| Formula | Symmetry | Functional | Result | expt. |
|---|---|---|---|---|
| GeSi2O6 | C2 | DFT-PBE | lattice parameter a 8.796 angstrom; b 4.995 angstrom; unit-cell parameter c 5.570 angstrom; theoretical density 3.051 g cm⁻³; average nearest-neighbor distance 1.645 angstrom; angle between the a and c axes of the conventional cell 90.66 ° | - |
| ZrO2 | P42/nmc | DFT-PBE | formation energy per atom -3.4 eV atom⁻¹ | ZrO2 (monoclinic, P21/c): formation enthalpy -1100.6 kJ/mol (298 K) |